HSE06 predicts that O_{i}–V_{Si} in diamond cubic silicon (Fd-3m, no. 227) (charge -1, spin 1/2, about C2v symmetry, nucleus: Si with 4 Si at 2.36 to 2.38 Å, 2.38 Å from the atom with the most spin, mean of 2 alike) (remark: rough, as it's sensitive to the k-mesh; the isotropic part lacks core polarization) has a Si-29 contact hyperfine constant of -27.2 MHz and an A_dip(²⁹Si) (A∥ = A_iso + 2A_dip) of -4.30 MHz.